First-principles data

Calculations on the oxidation of the Ge–Si bond in Ge(OSiH$_{3}$)$_{3}$-SiH$_{3}$ (a cluster model of native-oxide-covered SiGe) by aqueous peracetic acid (3 further explicit waters, etchant at 1 mol/L, multistep oxidation) with PBE0-D3(BJ)/SMD//B3LYP-D4 (remark: this method missed its lab check; the change with temperature is unreliable; ωB97M-V's barriers for Ge and SiGe are far above those from measured etch rates) yield a log10 of the pseudo-first-order Eyring rate constant per bond in s⁻¹ at 80 °C and 1 mol/L etchant of 4.7.
With ωB97M-V/C-PCM//B3LYP-D4, we obtain for H$_{3}$O⁺-mediated Si–O bond hydrolysis in Si(OH)$_{3}$–OSi(OH)F$_{2}$ (SiO$_{2}$ cluster model) in aqueous solution (3 further explicit waters, etchant at 1 mol/L, associative path) (remark: this method missed its lab check; the change with temperature is unreliable; probably too high, as the hydronium must stay beside the bond) a log10 of the pseudo-first-order Eyring rate constant per bond in s⁻¹ at 80 °C and 1 mol/L etchant of -1.6 and a log10 of the pseudo-first-order Eyring rate constant per bond in s⁻¹ at 160 °C and 1 mol/L etchant of -0.7.